When a surface Ir atom (bonded to 9 Ir, and to C of the adsorbate; 1.1 Å below the adsorbate-free surface's top heavy atom) beside intact adsorbed dicobalt hexacarbonyl tert-butylacetylene on Ir(111), with a quarter layer of O in fcc hollows (2×2) (coverage 0.98 per nm²) is calculated with r²SCAN on r²SCAN+rVV10 geometries (remark: at best metastable, as a reacted form is lower), the net Bader charge of the iridium atom in the ground state is 0.08 e and the Bader charge on Ir in the core-hole state, including the charge of the hole is -0.09 e.
When Ir migration by the interstitial mechanism in ZrSi2 in Cmcm (axes c < a < b) is calculated with r2SCAN, the QTAIM charge of Ir in the ground-state configuration is -2.99 e, the magnetic moment of the iridium atom in the minimum-energy configuration is 0 Bohr magnetons, the relaxation volume in the lowest-energy state is 18.1 Å³, the shortest Ir-Si distance in the lowest-energy state is 2.31 angstrom and the shortest Ir-Zr distance in the lowest-energy state is 2.95 angstrom.
When vacancy-mediated migration of Ir in NbSi2 in No. 180 (substitutional on the Nb site, paired with V_Nb) is calculated with r2SCAN, the QTAIM charge of Ir in the ground-state configuration is -1.26 e, the magnetic moment of the iridium atom in the minimum-energy configuration is 0 Bohr magnetons, the relaxation volume in the lowest-energy state is -10.3 Å³, the shortest Ir-Si distance in the lowest-energy state is 2.55 angstrom and the shortest Ir-Nb distance in the lowest-energy state is 3.20 angstrom.
When interstitial Ir in amorphous ZrSiO4 (charge state +3, averaged over the lowest-energy site in each cell) is calculated with r2SCAN (remark: a learned potential made the glass), the net atomic charge of Ir from Bader analysis is 1.33 e and the total magnetic moment is 1 Bohr magnetons.
We ran r2SCAN on Ir migration by the interstitial mechanism in Ta4N5 in I4/m and found that its QTAIM charge of Ir in the ground-state configuration is -0.10 e, its magnetic moment of the iridium atom in the minimum-energy configuration is 0 Bohr magnetons, its relaxation volume in the lowest-energy state is 10.0 Å³ and its shortest Ir-N distance in the lowest-energy state is 1.97 angstrom.
When an extra Ir atom in amorphous Si2N2O (charge 0, mean over cells) is calculated with r2SCAN (remark: a learned potential made the glass; the guest binds to a flaw of the glass in some cells), the QTAIM charge of Ir at the start of migration is -0.36 e, the total magnetic moment in the initial state of migration is 1 Bohr magnetons, the minimum Ir–neighbour separation at the beginning of the migration path is 1.98 angstrom and the host strain energy at the start of the migration path is 3.88 eV.
We ran r2SCAN on diffusion of interstitial Ir in MoC in No. 187 and found that its QTAIM charge of Ir in the ground-state configuration is -0.51 e, its magnetic moment of the iridium atom in the minimum-energy configuration is 0 Bohr magnetons, its relaxation volume in the lowest-energy state is 20.2 Å³, its shortest Ir-C distance in the lowest-energy state is 2.07 angstrom and its shortest Ir-Mo distance in the lowest-energy state is 2.29 angstrom.
We ran r2SCAN on Ir migration by the vacancy mechanism in Ti2AlC in P63/mmc (on Al's site, paired with a vacancy of Al) and found that its Bader charge on Ir at the saddle point is -2.99 e, its m_Ir at the TS is 0 Bohr magnetons, its relaxation volume at the saddle point is -1.7 Å³, its nearest iridium-aluminum distance at the transition state is 2.53 angstrom and its nearest iridium-titanium distance at the transition state is 2.71 angstrom.